Relaxed structures from a DFT study of Si2Cl6 adsorbed on Co/Si-terminated CoSi(100) precovered with 1.9 (EtCp) per nm²

They can include metastable forms and reference structures, such as a clean host or a free molecule. Learned potentials proposed many of the starting structures, and made any amorphous part.

A slab (C21Cl6Co64H27Si66), relaxed in rev-vdW-DF2 with the first 64 atoms held:
184
Lattice="12.4992 0 0 0 12.4992 0 0 0 27.5" pbc="T T F"
Co 0 2.219 6
Co 6.25 2.219 6
Co 3.125 5.344 6
Co 9.374 5.344 6
Co 0 8.469 6
Co 6.25 8.469 6
Co 3.125 11.594 6
Co 9.374 11.594 6
Si 0.983 0 6.055
Si 7.232 0 6.055
Si 4.107 3.125 6.055
Si 10.357 3.125 6.055
Si 0.983 6.25 6.055
Si 7.232 6.25 6.055
Si 4.107 9.374 6.055
Si 10.357 9.374 6.055
Si 4.687 0.58 6.874
Si 10.937 0.58 6.874
Co 2.468 1.562 6.929
Co 8.718 1.562 6.929
Si 1.562 3.704 6.874
Si 7.812 3.704 6.874
Co 5.593 4.687 6.929
Co 11.842 4.687 6.929
Si 4.687 6.829 6.874
Si 10.937 6.829 6.874
Co 2.468 7.812 6.929
Co 8.718 7.812 6.929
Si 1.562 9.954 6.874
Si 7.812 9.954 6.874
Co 5.593 10.937 6.929
Co 11.842 10.937 6.929
Co 4.687 2.468 8.21
Co 10.937 2.468 8.21
Co 1.562 5.593 8.21
Co 7.812 5.593 8.21
Co 4.687 8.718 8.21
Co 10.937 8.718 8.21
Co 1.562 11.842 8.21
Co 7.812 11.842 8.21
Si 0.58 1.562 8.264
Si 6.829 1.562 8.264
Si 3.704 4.687 8.264
Si 9.954 4.687 8.264
Si 0.58 7.812 8.264
Si 6.829 7.812 8.264
Si 3.704 10.937 8.264
Si 9.954 10.937 8.264
Co 5.344 0 9.138
Co 11.594 0 9.138
Si 3.125 0.983 9.084
Si 9.374 0.983 9.084
Co 2.219 3.125 9.138
Co 8.469 3.125 9.138
Si 0 4.107 9.084
Si 6.25 4.107 9.084
Co 5.344 6.25 9.138
Co 11.594 6.25 9.138
Si 3.125 7.232 9.084
Si 9.374 7.232 9.084
Co 2.219 9.374 9.138
Co 8.469 9.374 9.138
Si 0 10.357 9.084
Si 6.25 10.357 9.084
Co 0.018 2.222 10.411
Co 6.267 2.224 10.428
Co 3.137 5.344 10.417
Co 9.402 5.343 10.41
Co 0.022 8.461 10.411
Co 6.267 8.47 10.416
Co 3.138 11.603 10.425
Co 9.386 11.603 10.421
Si 7.238 0.015 10.495
Si 4.106 3.129 10.499
Si 10.357 3.115 10.501
Si 0.985 6.231 10.493
Si 7.246 6.253 10.464
Si 4.104 9.381 10.473
Si 10.365 9.378 10.487
Si 0.98 12.486 10.499
Si 4.701 0.568 11.301
Si 10.939 0.567 11.291
Co 2.472 1.544 11.343
Si 7.836 3.692 11.309
Co 11.856 4.649 11.328
Co 5.587 4.684 11.32
Si 4.699 6.806 11.306
Si 10.945 6.832 11.278
Co 2.48 7.786 11.326
Co 8.727 7.839 11.323
Si 1.578 9.912 11.347
Si 7.817 9.946 11.311
Co 5.595 10.918 11.29
Co 11.858 10.891 11.313
Co 8.726 1.546 11.391
Si 1.581 3.668 11.354
Co 7.862 5.628 12.55
Co 4.735 2.471 12.611
Co 10.966 2.471 12.601
Co 1.597 5.561 12.592
Co 4.737 8.732 12.563
Co 10.98 8.75 12.597
Co 1.58 11.795 12.594
Co 7.831 11.799 12.583
Si 6.856 7.798 12.745
Si 0.583 1.555 12.817
Si 9.963 4.672 12.812
Si 0.6 7.809 12.818
Si 9.951 10.9 12.816
Si 6.867 1.53 12.859
Si 3.721 4.621 12.924
Si 3.715 10.883 12.878
Co 11.569 6.24 13.347
Co 11.601 12.439 13.337
Si 6.337 4.068 13.413
Si 3.242 7.102 13.429
Si 9.467 7.161 13.445
Co 5.339 12.436 13.41
Si 3.223 0.851 13.455
Co 8.439 3.112 13.535
Co 5.396 6.176 13.481
Co 2.308 9.185 13.536
Si 6.268 10.326 13.452
Si 9.476 0.859 13.615
Co 2.264 2.933 13.582
Si 0.044 4.114 13.59
Si 0.051 10.308 13.629
Co 8.394 9.239 13.732
H 0.738 1.745 15.404
C 9.238 2.583 15.425
C 1.117 2.761 15.371
C 1.394 8.929 15.39
C 9.162 1.087 15.548
H 10.172 3.13 15.488
C 0.202 3.937 15.56
Cl 6.043 6.727 15.6
H 1.253 7.86 15.552
C 0.256 9.889 15.591
C 7.974 3.119 15.737
Si 7.539 8.494 15.679
C 2.596 9.64 15.657
Cl 9.298 10.171 15.701
H 5.155 2.702 15.805
C 2.416 3.157 15.751
H 3.572 9.19 15.832
H 11.96 0.135 15.883
C 7.801 0.837 16.045
H 3.215 2.462 15.99
H 7.791 4.163 15.998
H 11.803 9.505 15.975
H 9.97 0.578 16.087
H 11.737 3.76 16.05
H 4.93 0.231 16.221
C 7.112 2.013 16.159
C 1.061 4.957 16.194
C 2.234 10.95 16.158
C 0.869 11.076 16.205
C 2.343 4.496 16.322
H 7.42 12.339 16.259
H 4.377 5.094 16.387
H 0.694 5.926 16.529
H 2.947 11.708 16.477
C 5.716 2.215 16.629
Cl 6.168 9.742 16.733
C 0.087 12.235 16.718
Cl 10.526 6.691 16.774
H 3.076 7.222 16.776
H 0.779 0.541 17.011
C 3.495 5.107 17.048
C 5.022 0.933 17.07
H 4.014 1.132 17.464
H 5.721 2.956 17.45
Si 8.754 7.531 17.485
C 3.263 6.509 17.592
H 10.95 11.112 17.652
H 5.593 0.422 17.859
H 3.758 4.425 17.879
C 11.683 11.888 17.909
H 4.143 6.866 18.144
H 11.132 0.278 18.253
H 2.397 6.54 18.271
Cl 7.756 5.989 18.446
H 12.289 11.517 18.748
Cl 9.26 8.867 18.971

A slab (C21Cl6Co64H27Si66), relaxed in rev-vdW-DF2 with the first 64 atoms held:
184
Lattice="12.4992 0 0 0 12.4992 0 0 0 27.5" pbc="T T F"
Co 0 2.219 6
Co 6.25 2.219 6
Co 3.125 5.344 6
Co 9.374 5.344 6
Co 0 8.469 6
Co 6.25 8.469 6
Co 3.125 11.594 6
Co 9.374 11.594 6
Si 0.983 0 6.055
Si 7.232 0 6.055
Si 4.107 3.125 6.055
Si 10.357 3.125 6.055
Si 0.983 6.25 6.055
Si 7.232 6.25 6.055
Si 4.107 9.374 6.055
Si 10.357 9.374 6.055
Si 4.687 0.58 6.874
Si 10.937 0.58 6.874
Co 2.468 1.562 6.929
Co 8.718 1.562 6.929
Si 1.562 3.704 6.874
Si 7.812 3.704 6.874
Co 5.593 4.687 6.929
Co 11.842 4.687 6.929
Si 4.687 6.829 6.874
Si 10.937 6.829 6.874
Co 2.468 7.812 6.929
Co 8.718 7.812 6.929
Si 1.562 9.954 6.874
Si 7.812 9.954 6.874
Co 5.593 10.937 6.929
Co 11.842 10.937 6.929
Co 4.687 2.468 8.21
Co 10.937 2.468 8.21
Co 1.562 5.593 8.21
Co 7.812 5.593 8.21
Co 4.687 8.718 8.21
Co 10.937 8.718 8.21
Co 1.562 11.842 8.21
Co 7.812 11.842 8.21
Si 0.58 1.562 8.264
Si 6.829 1.562 8.264
Si 3.704 4.687 8.264
Si 9.954 4.687 8.264
Si 0.58 7.812 8.264
Si 6.829 7.812 8.264
Si 3.704 10.937 8.264
Si 9.954 10.937 8.264
Co 5.344 0 9.138
Co 11.594 0 9.138
Si 3.125 0.983 9.084
Si 9.374 0.983 9.084
Co 2.219 3.125 9.138
Co 8.469 3.125 9.138
Si 0 4.107 9.084
Si 6.25 4.107 9.084
Co 5.344 6.25 9.138
Co 11.594 6.25 9.138
Si 3.125 7.232 9.084
Si 9.374 7.232 9.084
Co 2.219 9.374 9.138
Co 8.469 9.374 9.138
Si 0 10.357 9.084
Si 6.25 10.357 9.084
Co 0.009 2.21 10.417
Co 6.261 2.219 10.421
Co 9.402 5.346 10.409
Co 3.135 5.352 10.421
Co 0.02 8.464 10.415
Co 6.275 8.484 10.418
Co 3.147 11.603 10.414
Co 9.389 11.598 10.428
Si 7.234 0.007 10.489
Si 4.103 3.119 10.496
Si 10.351 3.11 10.5
Si 0.985 6.251 10.494
Si 7.248 6.253 10.469
Si 4.114 9.389 10.468
Si 10.364 9.372 10.492
Si 0.983 12.489 10.495
Si 10.953 0.548 11.303
Si 4.695 0.565 11.339
Co 2.467 1.532 11.329
Si 1.558 3.703 11.294
Si 7.832 3.689 11.302
Co 5.589 4.688 11.313
Co 11.85 4.653 11.305
Si 4.708 6.819 11.304
Si 10.951 6.809 11.3
Co 2.489 7.807 11.322
Co 8.725 7.824 11.34
Si 1.572 9.921 11.329
Si 7.83 9.935 11.32
Co 5.594 10.945 11.331
Co 11.861 10.887 11.332
Co 8.712 1.531 11.384
Co 10.948 2.44 12.599
Co 4.699 2.458 12.599
Co 1.618 5.636 12.608
Co 7.865 5.616 12.555
Co 4.754 8.745 12.56
Co 10.968 8.703 12.589
Co 1.599 11.806 12.575
Co 7.831 11.789 12.585
Si 6.823 1.507 12.826
Si 0.604 7.817 12.84
Si 6.859 7.784 12.76
Si 3.718 10.924 12.803
Si 9.947 10.872 12.835
Si 0.592 1.525 12.864
Si 9.98 4.649 12.859
Si 3.746 4.668 12.871
Co 2.178 3.114 13.37
Si 6.32 4.045 13.402
Co 11.597 6.19 13.411
Si 3.256 7.175 13.432
Co 11.623 12.393 13.38
Co 8.444 3.099 13.475
Si 0.075 4.067 13.452
Co 5.389 6.176 13.491
Si 9.484 7.116 13.479
Co 2.305 9.257 13.53
Si 6.297 10.292 13.476
Si 9.464 0.837 13.57
Si 3.149 0.956 13.562
Si 0.052 10.254 13.634
Co 5.367 12.382 13.571
Co 8.407 9.186 13.77
H 11.812 0.21 15.33
C 8.2 2.268 15.369
C 1.76 9.997 15.394
C 4.356 12.232 15.448
C 3.221 0.71 15.542
C 9.034 1.043 15.511
H 7.131 2.253 15.507
H 2.246 10.955 15.529
C 9.022 3.383 15.641
Cl 5.978 6.599 15.638
C 0.268 9.859 15.561
H 4.224 11.16 15.584
Si 7.541 8.412 15.73
C 2.361 8.743 15.665
C 5.529 0.421 15.829
H 8.66 4.394 15.82
Cl 9.325 10.045 15.769
H 8.602 0.108 15.885
H 2.235 0.38 15.884
H 2.103 5.865 15.891
H 3.412 8.623 15.934
H 2.105 3.204 15.961
C 0.096 8.472 16.025
H 6.476 12.431 16.042
C 10.302 1.512 16.072
C 10.316 2.888 16.072
C 1.302 7.831 16.113
C 3.798 1.912 16.153
H 12.252 10.618 16.158
C 11.395 0.556 16.343
C 5.15 1.737 16.286
H 11.63 8.041 16.276
H 11.156 3.522 16.357
H 3.608 4.029 16.411
C 3.02 3.111 16.582
H 0.535 1.929 16.677
H 5.811 2.483 16.726
C 1.616 6.484 16.671
Cl 6.123 9.658 16.732
H 10.973 12.134 16.779
H 0.683 5.965 16.95
C 0.031 1.097 17.187
Cl 10.091 6.216 17.276
H 0.776 0.318 17.407
H 3.51 7.076 17.604
Si 8.514 7.498 17.709
C 2.552 6.616 17.886
H 12.146 1.472 18.148
C 2.648 3.003 18.075
H 2.29 1.996 18.322
H 1.861 3.72 18.348
H 2.778 5.64 18.331
H 3.531 3.202 18.699
H 2.088 7.245 18.66
Cl 7.155 6.387 18.801
Cl 9.245 8.921 19.011

A slab (C21Cl6Co64H27Si66), relaxed in rev-vdW-DF2 with the first 64 atoms held:
184
Lattice="12.4992 0 0 0 12.4992 0 0 0 27.5" pbc="T T F"
Co 0 2.219 6
Co 6.25 2.219 6
Co 3.125 5.344 6
Co 9.374 5.344 6
Co 0 8.469 6
Co 6.25 8.469 6
Co 3.125 11.594 6
Co 9.374 11.594 6
Si 0.983 0 6.055
Si 7.232 0 6.055
Si 4.107 3.125 6.055
Si 10.357 3.125 6.055
Si 0.983 6.25 6.055
Si 7.232 6.25 6.055
Si 4.107 9.374 6.055
Si 10.357 9.374 6.055
Si 4.687 0.58 6.874
Si 10.937 0.58 6.874
Co 2.468 1.562 6.929
Co 8.718 1.562 6.929
Si 1.562 3.704 6.874
Si 7.812 3.704 6.874
Co 5.593 4.687 6.929
Co 11.842 4.687 6.929
Si 4.687 6.829 6.874
Si 10.937 6.829 6.874
Co 2.468 7.812 6.929
Co 8.718 7.812 6.929
Si 1.562 9.954 6.874
Si 7.812 9.954 6.874
Co 5.593 10.937 6.929
Co 11.842 10.937 6.929
Co 4.687 2.468 8.21
Co 10.937 2.468 8.21
Co 1.562 5.593 8.21
Co 7.812 5.593 8.21
Co 4.687 8.718 8.21
Co 10.937 8.718 8.21
Co 1.562 11.842 8.21
Co 7.812 11.842 8.21
Si 0.58 1.562 8.264
Si 6.829 1.562 8.264
Si 3.704 4.687 8.264
Si 9.954 4.687 8.264
Si 0.58 7.812 8.264
Si 6.829 7.812 8.264
Si 3.704 10.937 8.264
Si 9.954 10.937 8.264
Co 5.344 0 9.138
Co 11.594 0 9.138
Si 3.125 0.983 9.084
Si 9.374 0.983 9.084
Co 2.219 3.125 9.138
Co 8.469 3.125 9.138
Si 0 4.107 9.084
Si 6.25 4.107 9.084
Co 5.344 6.25 9.138
Co 11.594 6.25 9.138
Si 3.125 7.232 9.084
Si 9.374 7.232 9.084
Co 2.219 9.374 9.138
Co 8.469 9.374 9.138
Si 0 10.357 9.084
Si 6.25 10.357 9.084
Co 0.02 2.235 10.426
Co 6.259 2.232 10.423
Co 3.153 5.346 10.422
Co 9.395 5.348 10.42
Co 0.01 8.46 10.418
Co 6.262 8.462 10.419
Co 3.139 11.606 10.423
Co 9.389 11.591 10.417
Si 0.984 0.01 10.485
Si 7.234 0.003 10.481
Si 4.108 3.124 10.509
Si 10.365 3.131 10.495
Si 0.991 6.253 10.484
Si 7.232 6.251 10.494
Si 4.104 9.358 10.484
Si 10.354 9.357 10.489
Si 4.705 0.562 11.304
Si 10.947 0.575 11.293
Co 8.737 1.534 11.295
Si 1.604 3.689 11.331
Si 7.827 3.689 11.297
Co 11.86 4.689 11.339
Si 4.699 6.796 11.35
Si 10.952 6.803 11.345
Co 2.468 7.786 11.323
Co 8.719 7.778 11.328
Si 1.559 9.945 11.286
Si 7.819 9.944 11.285
Co 5.601 10.903 11.3
Co 11.845 10.908 11.29
Co 2.477 1.548 11.371
Co 5.604 4.675 11.362
Co 4.708 2.433 12.619
Co 10.996 2.491 12.616
Co 1.632 5.615 12.582
Co 7.877 5.593 12.595
Co 4.697 8.695 12.578
Co 10.945 8.694 12.589
Co 1.589 11.86 12.576
Co 7.867 11.873 12.585
Si 0.615 1.541 12.825
Si 6.855 1.538 12.848
Si 9.989 4.685 12.841
Si 3.722 10.92 12.818
Si 9.987 10.913 12.824
Si 3.727 4.652 12.867
Si 0.586 7.781 12.865
Si 6.838 7.773 12.858
Si 9.474 0.931 13.437
Co 8.48 3.056 13.392
Si 0.127 4.055 13.44
Co 2.183 9.363 13.374
Co 8.444 9.361 13.373
Si 0.068 10.3 13.429
Si 6.339 10.272 13.422
Co 5.4 12.386 13.399
Co 11.586 12.441 13.389
Si 6.373 4.014 13.473
Si 3.228 0.834 13.572
Co 2.217 3.054 13.568
Co 5.407 6.112 13.554
Co 11.659 6.113 13.564
Si 3.151 7.215 13.575
Si 9.398 7.204 13.587
H 5.468 0.011 15.279
H 8.822 9.622 15.333
C 1.883 2.041 15.432
C 10.726 5.93 15.434
C 4.499 6.031 15.448
H 2.422 9.61 15.384
C 2.79 0.853 15.522
H 0.805 1.95 15.567
C 5.692 6.768 15.65
C 9.583 6.9 15.555
C 3.354 6.991 15.556
H 10.594 4.871 15.655
H 4.379 4.977 15.657
C 11.919 6.666 15.658
C 2.648 3.178 15.787
H 2.377 12.378 15.811
H 0.383 6.214 15.888
H 6.659 6.318 15.866
H 2.227 4.154 16.027
H 8.644 6.547 15.999
H 2.414 6.652 16.008
C 11.55 8.018 16.049
C 5.322 8.127 16.005
C 3.957 8.256 16.009
H 10.878 10.916 16.002
C 4.034 1.351 16.126
H 6.807 1.998 16.101
C 10.185 8.148 16.059
C 3.956 2.719 16.218
H 6.03 8.933 16.206
C 3.154 9.49 16.238
H 3.801 10.38 16.198
C 5.24 0.499 16.295
H 12.262 8.812 16.271
C 9.37 9.371 16.298
Cl 10.658 2.201 16.537
H 4.773 3.357 16.553
H 7.338 0.476 16.847
C 6.503 1.19 16.786
C 10.13 10.609 16.754
H 9.445 11.456 16.904
H 5.008 12.114 16.917
H 8.545 9.139 16.998
C 2.338 9.474 17.537
H 1.702 8.579 17.599
H 1.688 10.361 17.607
H 10.657 10.422 17.703
H 6.352 1.624 17.786
H 3.008 9.469 18.41
Si 11.199 2.041 18.512
Cl 0.908 4.885 18.594
Cl 0.363 0.85 18.657
Cl 10.119 5.435 18.925
Si 11.658 4.167 19.388
Cl 9.652 1.2 19.563
Cl 11.855 4.031 21.422

A slab (C21Cl6Co64H27Si66), relaxed in rev-vdW-DF2 with the first 64 atoms held:
184
Lattice="12.4992 0 0 0 12.4992 0 0 0 32.5" pbc="T T F"
Co 0 2.219 6
Co 6.25 2.219 6
Co 3.125 5.344 6
Co 9.374 5.344 6
Co 0 8.469 6
Co 6.25 8.469 6
Co 3.125 11.594 6
Co 9.374 11.594 6
Si 0.983 0 6.055
Si 7.232 0 6.055
Si 4.107 3.125 6.055
Si 10.357 3.125 6.055
Si 0.983 6.25 6.055
Si 7.232 6.25 6.055
Si 4.107 9.374 6.055
Si 10.357 9.374 6.055
Si 4.687 0.58 6.874
Si 10.937 0.58 6.874
Co 2.468 1.562 6.929
Co 8.718 1.562 6.929
Si 1.562 3.704 6.874
Si 7.812 3.704 6.874
Co 5.593 4.687 6.929
Co 11.842 4.687 6.929
Si 4.687 6.829 6.874
Si 10.937 6.829 6.874
Co 2.468 7.812 6.929
Co 8.718 7.812 6.929
Si 1.562 9.954 6.874
Si 7.812 9.954 6.874
Co 5.593 10.937 6.929
Co 11.842 10.937 6.929
Co 4.687 2.468 8.21
Co 10.937 2.468 8.21
Co 1.562 5.593 8.21
Co 7.812 5.593 8.21
Co 4.687 8.718 8.21
Co 10.937 8.718 8.21
Co 1.562 11.842 8.21
Co 7.812 11.842 8.21
Si 0.58 1.562 8.264
Si 6.829 1.562 8.264
Si 3.704 4.687 8.264
Si 9.954 4.687 8.264
Si 0.58 7.812 8.264
Si 6.829 7.812 8.264
Si 3.704 10.937 8.264
Si 9.954 10.937 8.264
Co 5.344 0 9.139
Co 11.594 0 9.139
Si 3.125 0.983 9.084
Si 9.374 0.983 9.084
Co 2.219 3.125 9.139
Co 8.469 3.125 9.139
Si 0 4.107 9.084
Si 6.25 4.107 9.084
Co 5.344 6.25 9.139
Co 11.594 6.25 9.139
Si 3.125 7.232 9.084
Si 9.374 7.232 9.084
Co 2.219 9.374 9.139
Co 8.469 9.374 9.139
Si 0 10.357 9.084
Si 6.25 10.357 9.084
Co 0.019 2.235 10.427
Co 6.259 2.232 10.424
Co 3.153 5.346 10.422
Co 9.396 5.348 10.421
Co 0.01 8.461 10.418
Co 6.262 8.463 10.42
Co 3.14 11.606 10.423
Co 9.388 11.591 10.417
Si 0.984 0.011 10.484
Si 7.235 0.003 10.483
Si 4.108 3.124 10.509
Si 10.364 3.13 10.497
Si 0.991 6.254 10.484
Si 7.232 6.251 10.494
Si 4.104 9.359 10.484
Si 10.354 9.356 10.49
Si 4.705 0.562 11.304
Si 10.945 0.575 11.295
Co 8.739 1.533 11.299
Si 1.604 3.69 11.33
Si 7.828 3.687 11.298
Co 11.86 4.69 11.339
Si 4.7 6.796 11.349
Si 10.952 6.803 11.346
Co 2.467 7.787 11.323
Co 8.72 7.779 11.328
Si 1.559 9.945 11.287
Si 7.82 9.944 11.286
Co 5.601 10.904 11.3
Co 11.845 10.909 11.291
Co 2.477 1.549 11.371
Co 5.604 4.674 11.362
Co 4.707 2.433 12.62
Co 10.998 2.491 12.621
Co 1.632 5.614 12.581
Co 7.877 5.593 12.593
Co 4.698 8.695 12.578
Co 10.946 8.693 12.591
Co 1.588 11.86 12.574
Co 7.869 11.873 12.588
Si 0.616 1.54 12.823
Si 6.856 1.536 12.848
Si 9.989 4.685 12.839
Si 3.721 10.921 12.816
Si 9.986 10.914 12.824
Si 3.727 4.651 12.868
Si 0.586 7.78 12.867
Si 6.838 7.773 12.858
Co 8.48 3.056 13.393
Si 0.126 4.055 13.437
Co 2.184 9.363 13.376
Co 8.446 9.359 13.376
Si 0.068 10.301 13.429
Si 6.34 10.273 13.422
Co 5.399 12.386 13.399
Co 11.587 12.441 13.391
Si 9.48 0.936 13.454
Si 6.373 4.013 13.472
Si 3.226 0.834 13.571
Co 2.213 3.054 13.573
Co 5.408 6.111 13.553
Co 11.66 6.11 13.568
Si 3.15 7.213 13.573
Si 9.399 7.199 13.589
H 5.461 0.035 15.273
H 8.816 9.605 15.326
C 1.858 2.039 15.431
C 10.729 5.916 15.443
C 4.501 6.03 15.445
H 2.412 9.593 15.367
C 2.772 0.855 15.517
H 0.78 1.943 15.565
C 5.693 6.768 15.647
C 9.585 6.885 15.558
C 3.355 6.988 15.551
H 10.6 4.855 15.662
H 4.382 4.975 15.653
C 11.921 6.654 15.664
C 2.618 3.178 15.797
H 2.365 12.377 15.802
H 0.386 6.205 15.898
H 6.661 6.322 15.866
H 2.192 4.15 16.046
H 8.646 6.536 16.002
H 2.416 6.649 16.004
C 11.55 8.009 16.044
C 5.321 8.128 16
C 3.956 8.255 16.002
H 10.876 10.897 16.004
C 4.012 1.355 16.127
H 6.776 2.02 16.128
C 10.185 8.137 16.054
C 3.926 2.723 16.227
H 6.029 8.935 16.198
C 3.149 9.488 16.221
H 3.791 10.381 16.167
C 5.22 0.508 16.294
H 12.262 8.805 16.261
C 9.365 9.356 16.292
H 4.738 3.363 16.57
C 10.121 10.594 16.749
C 6.474 1.203 16.801
H 7.313 0.494 16.859
H 9.436 11.443 16.887
H 4.989 12.114 16.903
H 8.54 9.119 16.991
C 2.337 9.485 17.521
H 1.712 8.583 17.6
H 1.677 10.364 17.577
H 10.636 10.41 17.705
H 6.311 1.623 17.805
H 3.008 9.503 18.393
Cl 10.857 7.512 19.526
Si 10.46 6.711 21.37
Cl 8.448 6.351 21.532
Cl 11.491 4.953 21.583
Cl 0.616 8.578 22.894
Cl 10.058 9.936 22.885
Si 11.111 8.188 23.065
Cl 10.729 7.341 24.889

A slab (C21Cl6Co64H27Si66), relaxed in rev-vdW-DF2 with the first 64 atoms held:
184
Lattice="12.4992 0 0 0 12.4992 0 0 0 32.5" pbc="T T F"
Co 0 2.219 6
Co 6.25 2.219 6
Co 3.125 5.344 6
Co 9.374 5.344 6
Co 0 8.469 6
Co 6.25 8.469 6
Co 3.125 11.594 6
Co 9.374 11.594 6
Si 0.983 0 6.055
Si 7.232 0 6.055
Si 4.107 3.125 6.055
Si 10.357 3.125 6.055
Si 0.983 6.25 6.055
Si 7.232 6.25 6.055
Si 4.107 9.374 6.055
Si 10.357 9.374 6.055
Si 4.687 0.58 6.874
Si 10.937 0.58 6.874
Co 2.468 1.562 6.929
Co 8.718 1.562 6.929
Si 1.562 3.704 6.874
Si 7.812 3.704 6.874
Co 5.593 4.687 6.929
Co 11.842 4.687 6.929
Si 4.687 6.829 6.874
Si 10.937 6.829 6.874
Co 2.468 7.812 6.929
Co 8.718 7.812 6.929
Si 1.562 9.954 6.874
Si 7.812 9.954 6.874
Co 5.593 10.937 6.929
Co 11.842 10.937 6.929
Co 4.687 2.468 8.21
Co 10.937 2.468 8.21
Co 1.562 5.593 8.21
Co 7.812 5.593 8.21
Co 4.687 8.718 8.21
Co 10.937 8.718 8.21
Co 1.562 11.842 8.21
Co 7.812 11.842 8.21
Si 0.58 1.562 8.264
Si 6.829 1.562 8.264
Si 3.704 4.687 8.264
Si 9.954 4.687 8.264
Si 0.58 7.812 8.264
Si 6.829 7.812 8.264
Si 3.704 10.937 8.264
Si 9.954 10.937 8.264
Co 5.344 0 9.139
Co 11.594 0 9.139
Si 3.125 0.983 9.084
Si 9.374 0.983 9.084
Co 2.219 3.125 9.139
Co 8.469 3.125 9.139
Si 0 4.107 9.084
Si 6.25 4.107 9.084
Co 5.344 6.25 9.139
Co 11.594 6.25 9.139
Si 3.125 7.232 9.084
Si 9.374 7.232 9.084
Co 2.219 9.374 9.139
Co 8.469 9.374 9.139
Si 0 10.357 9.084
Si 6.25 10.357 9.084
Co 0.019 2.235 10.428
Co 6.259 2.231 10.424
Co 3.153 5.346 10.422
Co 9.396 5.348 10.421
Co 0.01 8.46 10.418
Co 6.262 8.463 10.42
Co 3.139 11.606 10.423
Co 9.388 11.591 10.418
Si 0.984 0.01 10.485
Si 7.235 0.003 10.483
Si 4.108 3.124 10.508
Si 10.364 3.13 10.497
Si 0.991 6.254 10.484
Si 7.232 6.251 10.494
Si 4.104 9.359 10.484
Si 10.354 9.356 10.491
Si 4.705 0.562 11.304
Si 10.945 0.575 11.296
Co 8.74 1.532 11.3
Si 1.605 3.69 11.331
Si 7.828 3.688 11.298
Co 11.86 4.689 11.339
Si 4.7 6.796 11.349
Si 10.953 6.803 11.348
Co 2.468 7.786 11.324
Co 8.721 7.778 11.329
Si 1.558 9.944 11.286
Si 7.82 9.944 11.286
Co 5.601 10.903 11.3
Co 11.845 10.908 11.292
Co 2.477 1.549 11.371
Co 5.605 4.674 11.362
Co 4.707 2.433 12.62
Co 10.998 2.492 12.622
Co 1.633 5.615 12.582
Co 7.878 5.594 12.594
Co 4.698 8.695 12.578
Co 10.946 8.693 12.593
Co 1.589 11.859 12.576
Co 7.869 11.874 12.589
Si 0.617 1.54 12.824
Si 6.856 1.537 12.848
Si 9.989 4.686 12.839
Si 3.722 10.921 12.819
Si 9.987 10.914 12.826
Si 3.728 4.652 12.868
Si 0.586 7.779 12.869
Si 6.839 7.773 12.858
Co 8.48 3.057 13.393
Si 0.128 4.054 13.438
Co 2.183 9.363 13.374
Co 8.446 9.36 13.376
Si 0.068 10.3 13.43
Si 6.34 10.273 13.423
Co 5.399 12.386 13.399
Co 11.588 12.442 13.392
Si 9.481 0.937 13.454
Si 6.373 4.014 13.472
Si 3.226 0.835 13.571
Co 2.215 3.055 13.573
Co 5.409 6.112 13.552
Co 11.662 6.108 13.571
Si 3.152 7.216 13.574
Si 9.399 7.202 13.592
H 5.457 0.019 15.274
H 8.833 9.604 15.328
C 1.866 2.042 15.434
C 10.724 5.91 15.444
C 4.502 6.031 15.445
H 2.426 9.612 15.394
C 2.777 0.855 15.52
H 0.788 1.948 15.571
C 5.696 6.766 15.647
C 9.584 6.884 15.56
C 3.359 6.993 15.555
H 10.589 4.849 15.658
H 4.38 4.977 15.654
C 11.918 6.641 15.678
C 2.628 3.18 15.796
H 2.367 12.378 15.806
H 0.381 6.186 15.911
H 6.662 6.315 15.863
H 2.206 4.153 16.045
H 8.643 6.535 16.001
H 2.419 6.655 16.008
C 5.329 8.126 16.003
C 3.963 8.257 16.008
H 10.891 10.888 16.014
C 4.02 1.354 16.125
H 6.786 2.011 16.104
C 11.552 7.995 16.067
C 10.188 8.13 16.068
C 3.938 2.721 16.225
H 6.038 8.93 16.205
C 3.162 9.491 16.243
H 3.81 10.38 16.2
C 5.227 0.504 16.292
H 12.267 8.785 16.294
C 9.373 9.354 16.298
H 4.753 3.36 16.563
H 7.325 0.486 16.836
C 6.488 1.197 16.784
C 10.133 10.59 16.757
H 9.451 11.442 16.894
H 4.997 12.117 16.911
H 8.543 9.124 16.992
C 2.357 9.471 17.547
H 1.717 8.578 17.61
H 1.71 10.359 17.628
H 10.645 10.404 17.714
H 6.336 1.623 17.788
H 3.032 9.458 18.416
Cl 0.059 6.616 19.763
Cl 9.535 8.002 20.079
Cl 12.283 9.873 20.466
Si 11.462 8.018 20.777
Si 11.476 7.552 23.076
Cl 10.815 5.639 23.388
Cl 0.885 7.743 23.794
Cl 10.242 8.87 24.042
